* lithium tantalum nitride LiTaN2 (I41/amd, tetragonal): DFT (r2SCAN) V/N 10.0 Å3/atom
* SrZrF6 (Cmme): DFT (r2SCAN) density ρ 4.41 g cm⁻³, energy above the convex hull of competing phases -9 meV/atom, crystal binding energy relative to isolated atoms 5.76 eV atom⁻¹